We ran r²SCAN on HSE06 geometries on a defect pair of C at the Al position and F at the O position in alpha-Al2O3 (R-3c, rhombohedral) (charge state +3, total spin 1/2, approximate point group C1) and found that its total spin-up minus spin-down population of the Al atoms is -0.02 electrons, its total spin-up minus spin-down population of the C atoms is 0.00 electrons, its total spin-up minus spin-down population of the F atoms is 0.00 electrons and its total spin-up minus spin-down population of the O atoms is 1.02 electrons.
We ran DD-PBE0 on HSE06 geometries on a defect pair of C at the N position and C at the N position in wurtzite AlN (P63mc, hexagonal) (Q = -1, S = 1/2, point group ~Cs) and found that its total spin-up minus spin-down population of the Al atoms is 0.15 electrons, its total spin-up minus spin-down population of the C atoms is 0.74 electrons and its total spin-up minus spin-down population of the N atoms is 0.11 electrons.